LiTl2VBr6 in P-1 | r²SCAN+U+rVV10 | V-site V_zz 6.94 ×10²¹ V/m² | asymmetry parameter η of the V EFG tensor 0.64 | absolute value of the nuclear quadrupole coupling constant of vanadium 8.73 MHz | highest pure quadrupole resonance frequency of vanadium 1.79 MHz
C12H9Cl2N5OZn2 in C2/c | r²SCAN+rVV10 | Zn-site V_zz 3.96 ×10²¹ V/m² | asymmetry parameter η of the Zn EFG tensor 0.87 | absolute value of the nuclear quadrupole coupling constant of zinc 11.7 MHz | highest pure quadrupole resonance frequency of zinc 3.16 MHz | O-site V_zz -10.5 ×10²¹ V/m² | asymmetry parameter η of the O EFG tensor 0.85